## hexagonal barium iodide
PBE0@PBE results
calculated energy gap: 4.59 eV

## Cu2InAlO4 (copper indium aluminum oxide) (space group P-3m1), at p = 3 GPa
DFT (PBE) results
calculated energy gap: 0.64 eV